tetragonal Cd2NiO4 (space group #91) (temperature: 600, carriers: holes, doping: 19) was studied in r²SCAN+U, where its effective phonon energy for polar optical scattering equals 35 meV and its longitudinal modulus M passed to AMSET equals 185 GPa. Within phonons at Γ and the response to a field (r²SCAN+rVV10), monoclinic SbS2 (space group #12) is found to have an effective phonon energy for polar optical scattering of 27 meV.